First-principles data

We ran rev-vdW-DF2 on Pt incorporated on the Cu sublattice (Pt_Cu) in tetragonal copper dialuminide (CuAl2) (I4/mmm) (site fraction 1/9) (remark: doubtful: it includes the strain energy of another functional's geometry) and found that its substitutional energy is -1.70 eV.

When S substituting for C in HfC (I4/mmm) (under +1% of biaxial strain in the (001) plane, 1 in 16) is calculated with PBE (remark: doubtful: it includes the strain energy of another functional's geometry), the substitutional energy is -0.64 eV.

We ran LDA on I substituting for Se in Hg3SeTe2 (P3m1) (1 in 4) and found that its substitutional energy is -0.25 eV.

When Ge substituting for Ga in Li2AuGa (F-43m) (1 in 8) is calculated with PBEsol, the substitutional energy is 0.02 eV.